First-principles data

HSE run on rutile GeO2 [P42/mnm], Ni on Ge's site, charge -1, spin 1/2, about D2h symmetry, nucleus: Ge with 6 O at 1.87 to 1.94 Å, 3.4 Å from the atom with the most spin, mean of 4 alike finished: ⁷³Ge quadrupolar coupling constant = 14.9 MHz, asymmetry of the EFG tensor = 0.40, N↑ − N↓ in the atom's Voronoi cell = 0.001 electrons